CaMg3C6 [No. 6]; PBEsol+D3(BJ); hole mass (harmonic mean over directions): 1.417 m_e
Ga2InSb2 [No. 164]; PET-OMat-S (machine-learned potential); volume: 28.8 Å³ per atom
TiFeIrIn [No. 216]; SOGGA; volume: 14.4 Å³ per atom
NaCd2GaO4 [I-42m]; DFT-HSE06; volume: 14.7 Å³ per atom
Rb2CdCl2Br2 [I4/mmm]; PBE0; calculated smallest direct gap: 4.974 eV; shear modulus (Hill average): 7.79 GPa; Young's modulus (Hill average): 20.42 GPa; elastic constant C11: 35.33 GPa; elastic constant C12: 8.79 GPa; elastic constant C13: 10.61 GPa
Sn5CdSe6 [C2/m]; DFT-r2SCAN (remark: doubtful: the gap is so narrow that the bands may be inverted); hole mass (harmonic mean over directions): 0.157 m_e
Ti2ZnGa [No. 123]; DFT-HSE06; volume: 15.4 Å³ per atom
Mn3Ga2Al [No. 65]; DFT-r2SCAN; formation energy: -0.25 eV per atom